Simulation summary

Formula, Symmetry, Case, Theory, Remark, Anisotropic component (A∥ − A_iso)/2 of the ⁹¹Zr hyperfine tensor [MHz]
monoclinic ZrO2, P21/c, "Ta on Zr's site next to interstitial O, charge 0, spin 1/2, about C1 symmetry, nucleus: Zr with 7 O at 2.06 to 2.30 Å, 3.12 Å from the atom with the most spin", DD-PBE0 on HSE06 geometries, this charge is never the stable one; the isotropic part lacks core polarization, 0.21